First-principles data

Na4Zn2SnGeO8 (P-1) was studied in PBE, where its average electron effective mass equals 0.30 m₀.